Calculated properties

CHGNet 0.3.0 (machine-learned potential) gives AlTi$_2$N MAX phase (-1% isotropic strain within the (0001) plane) a V/N of 13.1 Å3/atom.

BEEF-vdW gives Pt$_2$TaSe$_5$Te (No. 8) a V/N of 24.4 Å3/atom.

r2SCAN+D3(BJ) gives InAl$_3$AsBi$_3$ (No. 38) a V/N of 30.7 Å3/atom.

GGA-PBEsol predicts that Cd$_2$SeTe (No. 129) has a V/N of 24.6 Å3/atom.